Simulation summary

PBEsol gives Ga4SnSb2Te in I-42m, no. 121 (at 4 GPa) (remark: without LO-TO splitting) a top zone-centre optical mode of 253 cm⁻¹.